Computed values

Formula  Symmetry  Case  Theory  Remark  Result
the reaction cyclo[C(CH3)(SiH2)CHCHCHCH]* → (MeCp)* + SiH2* on Si-terminated ZrSi2(021) (axes c < a < b)  -  -  optB88-vdW//rev-vdW-DF2  the same calculation in rev-vdW-DF2 missed its lab check  activation barrier from the adsorbed reactant 0.76 eV
Mo(N(CH3)2)3 adsorbed on Si-terminated tetragonal MoSi2(112) precovered with 1.2 N(CH3)2 per nm²  -  1.65 nm² cell  rev-vdW-DF2  -  net Bader charge on the adsorbate -1.59 e; work function change on adsorption -0.61 eV; highest harmonic wavenumber of the adsorbate 3035 cm-1
3C-silicon carbide  F-43m  Au_Si, 3C polytype, charge 0, spin 3/2, about Td symmetry, nucleus: Si with 4 C at 1.89 Å, 5.34 Å from the atom with the most spin, mean of 12 alike  DD-PBE0 on HSE06 geometries  -  net spin on the atom (in its Voronoi cell) 0.000 electrons
amorphous indium-gallium oxide (1:2 In:Ga)  -  Ga atom (neighbours O at 1.83, 1.91 and 2.02 Å; H at 1.55 Å; nearest metal Ga at 2.92 Å; 1.55 Å from the defect) at an O vacancy holding two H (charge 0; as two H on metals; the missing O was bonded to 3 Ga; nearest metals Ga at 1.9 Å, Ga at 2.3 Å, Ga at 2.7 Å, Ga at 3.0 Å and Ga at 3.3 Å)  LAK ΔSCF on r²SCAN geometries  not checked against measurements; a learned potential made the glass; includes a lasting rearrangement of the glass  core-level Ga 2p binding-energy shift (relative to its element's mean in the defect-free film) -0.21 eV
non-crystalline La2Si2O7  -  reaction La-O + H2S → La-SH + H-O of one molecule with one La-O bond, at one 2.41 Å bond picked for a low transition state, with the attacked La bonded to 7 O, and the leaving O to 1 Si and 2 La at angles of 97° and 121° to the bond  r²SCAN+rVV10  this method missed its lab check on reaction energies; a learned potential made the glass; other bonds change too; the search is unsure in glasses with a metal; the attacked bond doesn't fully break  free energy of reaction (each gas at 1 bar, 25 °C) -0.14 eV; free energy of reaction (each gas at 1 bar, 400 °C) 0.49 eV; free energy of reaction (each gas at 1 bar, 900 °C) 1.28 eV
F⁻-induced Si–N bond scission in Si(NH2)2(OH)-NHSiH3 (a cluster representing silicon nitride) in water  -  no further explicit waters, etchant at 1 mol/L, associative path  r²SCAN-D4/SMD//B3LYP-D4  this method missed its lab check; with so few waters the separated reactants lie too high, so the etchant seems too reactive  Gibbs energy of the reactant complex relative to the separated reactants (25 °C) -35.2 kJ/mol; Gibbs energy of the first transition state relative to the separated reactants (Si-F forms, 25 °C) 2.1 kJ/mol; Gibbs energy of the intermediate relative to the separated reactants (adduct, 25 °C) -34.6 kJ/mol; Gibbs energy of the second transition state relative to the separated reactants (Si-N breaks and H transfer, 25 °C) 30.1 kJ/mol; Gibbs energy of the product complex relative to the separated reactants (25 °C) -46.9 kJ/mol
gas-phase dissociation SbH2(NEt2) → SbH2 + NEt2  -  -  r²SCAN-D4//ωB97X-D3(BJ)  not checked against measurements  bond dissociation energy at 0 K 1.73 eV
amorphous HfO2 surface at a coverage of 6.7 F atoms per nm²  -  surface Hf atom (bonded to 5 O and F, and to N of the adsorbate; 3.3 Å below the adsorbate-free surface's top heavy atom) beside intact adsorbed HfCp(NMe2)3, coverage 0.84 per nm²  PBEsol ΔSCF on r²SCAN+rVV10 geometries  its lab check passed, but had no case like this; one small patch, and a learned potential made the glass; the surface is metastable, as it has a lower form; its calibration, in a metal, may not carry over; less sure for a transition metal in a compound  core-level Hf 4f7/2 binding energy (from the vacuum level of the adsorbate-free surface, calibrated to one measured line) 21.87 eV